Computed values

| compound | case | theory | remark | bond dissociation energy D_0 [eV] |
|---|---|---|---|---|
| the gas-phase dissociation SbCl3(thf) → SbCl2(thf) + Cl | thf: tetrahydrofuran | PBE0-D3(BJ)//ωB97X-D3(BJ) | not checked against measurements | 3.42 |